DFT results

At the r2SCAN+rVV10//rev-vdW-DF2 level, the elementary step cyclo[C(CHCH2)CH(O)CHCHCHCH]* + O* -> cyclo[C(CHCH)CH(O)CHCHCHCH]* + OH* on the Ru(10-15) surface (remark: the same calculation in rev-vdW-DF2 missed its lab check) shows an E_a relative to separately adsorbed reactants of 1.76 eV.
According to rev-vdW-DF2, the elementary step cyclo[C(CHC)CHCHCHCH]* + O* -> cyclo[C(CC)CHCHCHCH]* + OH* on the Mo(110) surface (remark: this method missed its lab check) has an E_a relative to separately adsorbed reactants of 1.87 eV.